gas-phase ion-pair formation e⁻ + W(CO)(NH3) → W(NH3)⁻ (as loosely held pieces) + CO⁺ + e⁻ | PBE0-D3(BJ)//ωB97X-D3(BJ) (remark: not checked against measurements) | thermochemical threshold at 0 K 15.52 eV